Simulation summary

## silicon (100) (clean p(2×2) asymmetric-dimer starting surface, HBr uptake 5.1 nm⁻²), recoil ejection of H from the surface, momentum imparted along the outward normal to H lying 1.07 Å below the uppermost atom and held to the surface by 1 H-Si bond, 1.18 nm² surface cell at 0 K
r2SCAN results
hydrogen–silicon bond length to the surface before the kick: 1.48 Å
Bader charge on the kicked H atom before the kick: -0.60 e